Calculated properties

[PET-OMat-S (machine-learned potential)] Cr3N (space group P-6m2): min. optical phonon freq. at Γ (imag. as negative) = -96.30 cm⁻¹
[DFT-HSE06] InGa2Al3Sb6 (space group P3m1): min. optical phonon freq. at Γ (imag. as negative) = 30.28 cm⁻¹
[TASK] LiAlS2 (lithium aluminum disulfide) (space group I-42d): calculated VBM–CBM gap = 5.15 eV
[DFT-HSE06] BaCaZnTe3 (space group Cmcm), +2.25% shear strain between [001] and [100]: calculated smallest valence-to-conduction band gap at the same k-point = 2.324 eV
[DFT-r2SCAN] Na2PbI4 (space group Cmmm), +1.2% biaxial strain in the (001) plane: volume = 39.8 Å3/atom
[rMS-RPBEl] Li3Lu2ScTe6 (space group P-31m): electron band mass = 0.55 mₑ
[DFT-PBEsol] KLiSe (space group P4/nmm) (remark: without LO-TO splitting): highest phonon wavenumber at q = 0 (without LO–TO splitting) = 370 cm⁻¹
[DFT-HSE06] Ru2PtGa4 (space group I4/mmm): second-order elastic constant C33 = 287.8 GPa, second-order elastic constant C44 = 88.99 GPa, ν (Hill average) = 0.302, polycrystalline longitudinal sound velocity = 5.271 km s⁻¹, S-wave velocity of the polycrystalline material = 2.805 km s⁻¹, θD from elastic constants = 377.1 K
[DFT-HSE06] Sr2CdB2O6 (space group C2/m): average nearest-neighbor distance around Sr (CN = 9) = 2.692 angstrom
[DFT-PBEsol] CaRu2GeP (space group Fmm2): volume = 16.6 Å3/atom
[optPBE-vdW] Ru2Co (space group P63/mmc): volume = 13.0 Å3/atom
[DFT-HSE06] CuSn2 (space group C2/m): calculated VBM–CBM gap = 0.00 eV